DFT results

- Fe3Co3Ga2B (space group P-62m): r²SCAN bulk modulus B0 175 GPa
- hexagonal Lu2CoAl3 intermetallic (space group P63/mmc, No. 194): r²SCAN width of the photon-energy range with indefinite permittivity 0.00 eV, C* 3, lightness L* 79, a* value -2, colour coordinate b* 3, smallest eigenvalue of the plasma frequency tensor 2.35 eV
- ZnInON (space group Pca21): r2SCAN+rVV10 formation energy from the elements -0.9 eV/atom
- Sc3Sb2Se (space group Immm): Ziman's formula (on r2SCAN's electron-phonon coupling, with PBEsol's spin-orbit correction) temperature coefficient of the phonon-limited resistivity at 300 K (r2SCAN, with any spin-orbit correction) 0.367 % per K
- hexagonal GST-147, (10-13) face: r2SCAN+D4 surface formation energy 0.3 J/m^2
- rhombohedral Mg2Cu3Zn intermetallic (space group R-3m, No. 166): phonons alone in r2SCAN, at 300 K electron mean free path λ at 300 K (r2SCAN) 19.5 nm
- heideite (FeTi2S4): r²SCAN modulus of rigidity (G) 50 GPa, tensile modulus 122 GPa
- tetragonal RbLiCdSe2 (rubidium lithium cadmium selenide) (space group I-4m2, No. 119): r²SCAN κL along the highest-κ direction at 300 K (r2SCAN, BTE) 1.36 W/m·K
- Pb7SnTe8 (space group Fm-3m): r2SCAN+rVV10 bulk modulus B0 45 GPa
- tetragonal Al2GeTe (space group I-42d, No. 122): DD-r2SCANH with spin-orbit coupling DD-r²SCANH direct–fundamental gap difference Eg,dir − Eg 0.00 eV
- rhombohedral Cd2InMo3Se8 (cadmium indium molybdenum selenide) (space group R-3m, No. 166): r²SCAN bulk modulus B0 70 GPa
- rhombohedral Zr2V3Fe intermetallic (space group R-3m, No. 166): r²SCAN modulus of rigidity (G) 48 GPa, tensile modulus 126 GPa
- tetragonal Ta5Mo4Fe intermetallic (space group P4/mmm, No. 123): r²SCAN formation energy from the elements -0.2 eV/atom
- tetragonal ZrTaN (zirconium tantalum nitride) (space group P4/nmm, No. 129): r²SCAN unscreened plasma frequency ωp from the r²SCAN functional 5.27 eV, r2SCAN square-wire resistivity ρ (w = 8 nm, T = 300 K) 31.3 μΩ cm, phonon-limited resistivity at 77 K from the Ziman formula (r2SCAN) 2.37 μΩ cm, Drude relaxation time at 300 K (r2SCAN) 8.6 fs, temperature coefficient of the phonon-limited resistivity at 300 K in r2SCAN 0.409 % per K, resistivity ratio of the least conductive to the most conductive direction at the r2SCAN level 1.51
- rhombohedral SrBi3O6 (strontium bismuth oxide) (space group R-3, No. 148): r²SCAN (remark: only rough, in a semimetal) ratio of the two largest principal plasma energies (smaller/larger) 0.16
- body-centered cubic molybdenum: r²SCAN clean-limit λL (r2SCAN, SOC-corrected where applicable) 27 nm, ξ_clean (r²SCAN, incl. spin-orbit coupling correction, if any) 1273 nm, λ × mean-squared phonon energy 245 meV², ω_log (r2SCAN, with any SOC correction) 22.8 meV
- Zr5Ni4Al (space group P4/m): r²SCAN formation energy from the elements -0.5 eV/atom
- Zn(OH)Cl (space group P63mc): HSE06+D3 (remark: with a line 92% as strong at 768 cm⁻¹) strongest IR-active phonon frequency from the HSE06 hybrid functional 3744 cm-1
- rhombohedral PbNi2InO6 (lead nickel indium oxide) (space group R3, No. 146): r2SCAN, from the optical spectrum plasma frequency ωp of the free electrons 2.17 eV
- trigonal La2Al7 intermetallic (space group P-3m1, No. 164): r²SCAN formation energy from the elements -0.4 eV/atom
- orthorhombic Ba5Bi3O11 (barium bismuth oxide) (space group Amm2, No. 38): r2SCAN+rVV10 ρ 7.15 g cm⁻³, energy above the convex hull of competing phases 78 meV atom⁻¹, atomisation energy per atom 4.78 eV/atom, density of states at the Fermi energy 0.04 per eV per atom
- zinc blende aluminum antimonide: DD-RSH-CAM with spin-orbit coupling calculated energy by which the lowest direct gap exceeds the band gap with the DD-RSH-CAM functional 0.53 eV
- LaPdZnSi2 (space group I-4m2): r²SCAN net magnetization 0.0 μ_B/atom
- hexagonal Cu2HfGa intermetallic (space group P63/mmc, No. 194), (10-16) face: PBEsol surface formation energy 2.1 J/m^2